1. SnSe$_{2}$ (tin diselenide) in I-42d: DFT-LDA calculated smallest direct gap 1.105 eV; vs lab value: SnSe2 (CdI2 type (C6), P-3m1): smallest direct gap = 1.62 eV (direct transition, optical absorption)
2. RbY2CuS4 in Cmcm, on the lattice of KY2CuS4: r²SCANh calculated smallest direct gap 1.890 eV